When BH* on Ni(111) (cell cross-section 0.85 nm^2) is calculated with r²SCAN+rVV10//rev-vdW-DF2 (remark: not checked against measurements), the E_f per adsorbate at 1.2 nm⁻² (average, referenced to BH3(g) and H2(g)) is -1.39 eV, the E_f per adsorbate at 4.7 nm⁻² (average, referenced to BH3(g) and H2(g)) is -1.52 eV, the E_f per adsorbate at 7.1 nm⁻² (average, referenced to BH3(g) and H2(g)) is -1.54 eV, the E_f per adsorbate at 9.4 nm⁻² (average, referenced to BH3(g) and H2(g)) is -1.57 eV, the E_f per adsorbate at 11.8 nm⁻² (average, referenced to BH3(g) and H2(g)) is -1.55 eV and the E_f per adsorbate at 14.2 nm⁻² (average, referenced to BH3(g) and H2(g)) is -1.49 eV.

When an adlayer of CHC on Si/Ti-terminated C54-TiSi2(131) (axes a < b < c) (1.11 nm² cell) is calculated with r²SCAN+rVV10//rev-vdW-DF2 (remark: not checked against measurements; the surface itself rearranges; at best metastable in rev-vdW-DF2), the E_f per adsorbate at 10.9 nm⁻² (average, referenced to CH4(g) and H2(g)) is 4.15 eV.

When an adsorbed CH3C layer on Mo–N-terminated β-phase Mo2N(001) (cell cross-section 1.08 nm^2) is calculated with r²SCAN+rVV10//rev-vdW-DF2 (remark: not checked against measurements), the E_f per adsorbate at 7.4 nm⁻² (average, referenced to CH4(g) and H2(g)) is 1.90 eV, the E_f per adsorbate at 8.3 nm⁻² (average, referenced to CH4(g) and H2(g)) is 2.05 eV and the E_f per adsorbate at 9.3 nm⁻² (average, referenced to CH4(g) and H2(g)) is 2.15 eV.

When CN* on Ru(0001) (cell cross-section 1.02 nm^2) is calculated with rev-vdW-DF2 (remark: at best metastable in rev-vdW-DF2), the adsorbate formation energy, averaged over all adsorbates at 11.8/nm², with respect to CH4(g), NH3(g) and H2(g) is 2.82 eV.